r2SCAN molecular dynamics gives the recoil ejection of HfCl from the surface of m-HfO₂(1̄11) (bare, then O exchanged for 2 Cl, 3.1/nm²) (25.31 eV recoil along the outward surface normal applied to HfCl as a unit, bridging ligands included, 4 Hf-O, 1 Hf-Cl and 1 Cl-Hf surface bonds, Hf 2.33 Å beneath the topmost atom, 1.31 nm² supercell, T = 0 K, single MD trajectory, fragment taken as the kicked atoms with any ligands carried along, less any that detached) an E_⊥ of the departing fragment at 338.8 fs of 1.22 eV.
r2SCAN molecular dynamics predicts that the recoil ejection of Br from the surface of initially bare Al(111), then modified (added Br: 3.6 per nm²) (kick along the outward normal to the Br atom, which has 1 Br-Al bond to the surface and is outermost, 0.83 nm² cell at 0 K, one trajectory after a recoil of 3.5 eV, the departing fragment being the kicked atoms with any ligands that hung on them, less any that have broken away) has an E_⊥ of the departing fragment at 21.15 fs of 2.77 eV, an E_⊥ of the departing fragment at 39.6 fs of 2.01 eV, an E_⊥ of the departing fragment at 66.87 fs of 1.08 eV, an E_⊥ of the departing fragment at 107.4 fs of 0.20 eV, an E_⊥ of the departing fragment at 150.17 fs of 1.05 eV and an E_⊥ of the departing fragment at 193.02 fs of 0.17 eV.
r2SCAN molecular dynamics predicts that the recoil ejection of ZnF from the surface of initially bare wurtzite ZnO(10-10), then modified (O replaced by 2 F: 4.5 per nm²) (kick along the outward normal to the group ZnF as a whole with ligands that it shared with its neighbours, which has 1 Zn-O, 4 Zn-F and 1 F-Zn bonds to the surface and whose Zn lies 0.88 Å below the highest atom, 1.34 nm² cell at 0 K, one trajectory after a recoil of 7.219 eV, the departing fragment being the kicked atoms with any ligands that hung on them, less any that have broken away) (remark: may be off, as the trajectory didn't conserve energy well) has an E_⊥ of the departing fragment at 14.16 fs of 6.41 eV, an E_⊥ of the departing fragment at 27.95 fs of 5.45 eV, an E_⊥ of the departing fragment at 42.36 fs of 4.53 eV, an E_⊥ of the departing fragment at 58.47 fs of 3.38 eV, an E_⊥ of the departing fragment at 79.42 fs of 2.20 eV and an E_⊥ of the departing fragment at 100.42 fs of 1.82 eV.
r2SCAN molecular dynamics gives the recoil ejection of SiBr3 from the surface of Br/Si(100) at a coverage of 13.5 nm⁻² (substrate initially bare with p(2×2) buckled dimers) (kick along the outward normal to the group SiBr3 as a whole, which has 1 Si-Si bond to the surface and whose Si lies 2.04 Å below the highest atom, 1.18 nm² cell at 0 K, one trajectory after a recoil of 2.562 eV, the departing fragment being the kicked atoms with any ligands that hung on them, less any that have broken away) an E_⊥ of the departing fragment at 39.58 fs of 2.09 eV, an E_⊥ of the departing fragment at 83.3 fs of 1.40 eV, an E_⊥ of the departing fragment at 146.89 fs of 0.55 eV, an E_⊥ of the departing fragment at 337.68 fs of 0.07 eV, an E_⊥ of the departing fragment at 476.79 fs of 0.24 eV and an E_⊥ of the departing fragment at 596.03 fs of 0.28 eV.